Computed values

compound, symmetry, case, method, work function Φ [eV]
(11-23)-oriented Re3Si surface, R-3c, -, DFT (PBEsol), 4.95
Fe5Co3Ni2, P2/m, (112) surface, r2SCAN meta-GGA, 4.83
(21-30)-oriented Fe5Mn surface, P63mc, -, r2SCAN meta-GGA, 3.97
Mn2Co3, R-3m, (10-11) surface, r2SCAN meta-GGA, 3.63
(001)-oriented Ca6CoPd8Si3 surface, C2/m, treated as non-magnetic, DFT (PBEsol), 2.78
Co3Cu5, R-3m, (01-18) surface, r2SCAN meta-GGA, 4.94
Hf3NbH8, Pm-3m, (111) surface, r2SCAN meta-GGA, 3.95
VMo, Imma, (010) surface, r2SCAN meta-GGA, 4.63
(010)-oriented AlCo2Mn5 surface, Pmn21, -, r2SCAN meta-GGA, 4.38
Co7H, R-3m, (0001) surface, DFT (PBEsol), 5.05
(10-10)-oriented HfMn3NbZn surface, P63mc, -, r2SCAN meta-GGA, 3.90
NbV2S, Cmcm, (010) surface, r2SCAN meta-GGA, 4.35
(10-10)-oriented Cr2Mn surface, P-3m1, -, r2SCAN+rVV10, 3.91
(11-24)-oriented Be2GeLa2Si surface, P-6m2, -, r2SCAN meta-GGA, 3.20
FeB-type TiSi, Pnma, (211) surface, r2SCAN meta-GGA, 4.07
pentaniobium trisilicide (Nb5Si3), P63/mcm, (10-12)-oriented surface, r2SCAN meta-GGA, 4.26